First-principles data

According to r2SCAN, LaRu2ZnP [P4/nmm, no. 129] has a shear modulus G of 60 GPa and a Young's modulus (Y) of 158 GPa.